Simulation summary

Compound	Symmetry	Case	Method	Result
KMnTe2	I-4m2	-	DFT-r2SCAN	atomic volume 33.7 Å³ per atom
Hf3LiN4	Pm-3m	-	DFT-r2SCAN	root-mean-square band velocity at E_F 10.29 10⁵ m/s; a-axis plasma energy ħω_p 5.34 eV; plasma energy along the b direction 5.34 eV; unscreened plasma frequency along c 5.34 eV
AsNaO5Ti	P2_1/c	-	HSE06+D3	atomic volume 11.7 Å³ per atom
As4Sn3	P-43m	temperature: 300	derived from AMSET without the carriers' screening of phonons (r2SCAN's bands fitted to HSE06's, with spin-orbit coupling), and from the phonons' Boltzmann equation (r2SCAN)	p-type zT_max at 900 K with κ_lat extrapolated from 300 K 1.71
BeHfO3	R-3c	(10-14) surface	DFT-r2SCAN	γ_surf 1.34 J/m2
Co4GeMn2Si	R-3m	-	DFT-r2SCAN	D_calc 8.30 g/cm³; E_compound − E_competing phases 2 meV per atom; cohesive energy 4.60 eV per atom; N(E_F) 0.28 per eV per atom
Hg3I2Te2	Cmm2	(100) facet	r2SCAN+rVV10	γ_surf 0.29 J/m2
HfO4Sr2	Pbca	(010) facet	DFT-r2SCAN	γ_surf 1.08 J/m2